Simulation summary

With DFT-r2SCAN, we obtain for Al<sub>6</sub>MoWCo<sub>4</sub> (space group #139) (with the lattice vectors of Ti<sub>6</sub>MoWCo<sub>4</sub>) a mean NN distance of 2.574 Å and a first-shell ⟨d⟩ at the Al site of 2.779 Å.

Calculations on Na<sub>6</sub>Al<sub>2</sub>As<sub>3</sub>P (space group #8) with DFT-PBEsol yield a computed lowest direct bandgap of 1.153 eV.

Calculations on Pt<sub>2</sub>HfGe<sub>2</sub> (space group #139) with HSE12s yield a density of states within about 0.2 eV of the Fermi energy of 0.330 states/eV per atom.

Calculations on Ru<sub>3</sub>Zn (space group #187) ((10-10) in-plane biaxial strain of -1%) with DFT-r2SCAN yield a wavenumber of the lowest-lying optical phonon at the Brillouin zone centre (negative if imaginary) of 102.2 cm-1.

Calculations on IrPt2Al2 (space group P-3m1) (at 10 GPa) with DFT-PBEsol yield a density of states within about 0.2 eV of the Fermi energy of 0.226 states/eV per atom.

Calculations on Pd<sub>3</sub>Al<sub>2</sub> (space group #139) with DFT-PBEsol yield a density of states within about 0.2 eV of the Fermi energy of 0.320 states/eV per atom.

With RPA@r2SCAN, we obtain for LiHf<sub>2</sub>Ti (space group #123) a formation energy from the elements of 0.2 eV atom⁻¹.

With DFT-r2SCAN, we obtain for InGa<sub>5</sub>AlAs<sub>7</sub> (space group #160) a mass per unit volume of 5.111 g/cm^3, a mean NN distance of 2.463 Å, an a-axis length of 4.051 Å, a length of lattice vector c of 69.62 Å and an average distance from the As site to its 4 nearest neighbors of 2.483 Å.

With DFT-r2SCAN, we obtain for SbAlPAs (space group #115) (remark: without LO-TO splitting) a top zone-centre optical mode of 385 cm-1.

With DFT-HSE06, we obtain for Pb<sub>2</sub>ZnO<sub>2</sub>I<sub>2</sub> (space group #12) (with the lattice vectors of Pb<sub>2</sub>CdO<sub>2</sub>I<sub>2</sub>) a computed lowest direct bandgap of 3.277 eV.

With DFT-PBEsol, we obtain for ScMn<sub>2</sub>Si<sub>2</sub> (space group #139) a density of states within about 0.2 eV of the Fermi energy of 0.578 states/eV per atom, a spin polarization near the Fermi level of 11.81 % and a largest local magnetic moment (spin contribution) of 1.685 Bohr magnetons.

With DFT-PBEsol, we obtain for HfZrSn<sub>2</sub>O<sub>8</sub> (space group #71) a ⟨ε<sub>∞</sub>⟩ of 4.690 and a zero-frequency electronic refractive index (directional average) of 2.166.

Calculations on VWTiRu (space group F-43m) with DFT-r2SCAN yield a stiffness matrix element C44 of 61.55 GPa, a Poisson's ratio (Hill) of 0.357, a polycrystalline P-wave velocity of 5.582 km s⁻¹, a v<sub>t</sub> (polycrystal) of 2.633 km s⁻¹ and a Θ<sub>D</sub> (elastic) of 361.6 K.

With r2SCAN+D3(BJ), we obtain for Zr2SSe2Te (space group Cm) an atomic volume of 27 Å³/atom.

With SCAN+rVV10, we obtain for Nb2CSe2 (space group R-3m) an atomic volume of 18 Å³/atom.

With DFT-PBEsol, we obtain for CdInGaSe2Te2 (space group C2) (at 2 GPa) (remark: without LO-TO splitting) a top zone-centre optical mode of 242 cm-1.